Task: estimate the DFT (r2SCAN) result for Ti3Pb2O8 in C2/m.
Answer: incompressibility 76 GPa

Q: What does DFT (r2SCAN) give for TiHf2N2(201) surface in C2/m?
A: The E_surf is 2.05 J/m².